DFT results

compound	symmetry	functional	sizes of spin moments (with spin-orbit coupling, Cm) [μB]
TlCm3O6	Cmc21	r²SCAN	6.19